Simulation summary

c-silicon, complex formed by a Bi substitutional and a Zn substitutional, charge 0, spin 1/2, about Cs symmetry, nucleus: Bi with 3 Si at 2.61 to 2.63 Å and 1 Zn at 2.66 Å, part of the defect, 3.82 Å from the atom with the most spin
functional: r2SCAN on HSE06 geometries
remark: probably depends on the cell's size; rough, as it's sensitive to the k-mesh; the isotropic part lacks core polarization
isotropic ²⁰⁹Bi hyperfine coupling a: -28.9 MHz
anisotropic ²⁰⁹Bi hyperfine constant b (A∥ = a + 2b): 9.58 MHz